Simulation summary

1. tantalum tin sulfide TaSn3S8 [P-3m1], biaxially strained by -1.5% in the (0001) plane, cell otherwise fixed: r2SCAN+D3(BJ) electronic DOS in a window of about ±0.4 eV centered on the Fermi energy 0.155 states/eV per atom, E_strained − E_unstrained 6.059 meV/atom, mean biaxial stress (tension positive) -2.966 GPa
2. chromium nickel telluride CrNi3Te4 [R3m], parallel spins: DFT (r2SCAN) electronic DOS in a window of about ±0.4 eV centered on the Fermi energy 0.708 states/eV per atom, spin polarization near E_F 1.36 %, largest local magnetic moment (spin contribution) 2.647 μ_B
3. Ca4Fe4P4CN3 [I4mm]: r2SCAN-L electronic DOS in a window of about ±0.4 eV centered on the Fermi energy 0.442 states/eV per atom
4. TiAu4Zn3 [I41/amd]: DFT (LDA) electronic DOS in a window of about ±0.4 eV centered on the Fermi energy 0.549 states/eV per atom
5. intermetallic Pt5Ni [P4/mmm], spin-restricted: vdW-DF2 electronic DOS in a window of about ±0.4 eV centered on the Fermi energy 1.569 states/eV per atom
6. manganese boride Mn5B2 [C2/c], +2% uniaxial strain parallel to [010]: DFT (r2SCAN) electronic DOS in a window of about ±0.4 eV centered on the Fermi energy 0.559 states/eV per atom, spin polarization near E_F -28.88 %, largest local magnetic moment (spin contribution) 3.308 μ_B, E_strained − E_unstrained 4.749 meV/atom, uniaxial stress (+ tensile, − compressive) 4.784 GPa
7. intermetallic FeIn12 [Im-3]: DFT (r2SCAN) electronic DOS in a window of about ±0.4 eV centered on the Fermi energy 0.452 states/eV per atom, spin polarization near E_F -11.23 %, largest local magnetic moment (spin contribution) 2.988 μ_B
8. intermetallic Sr3CaAu6Ag2 [F222], at 0.5 GPa: DFT (r2SCAN) electronic DOS in a window of about ±0.4 eV centered on the Fermi energy 0.336 states/eV per atom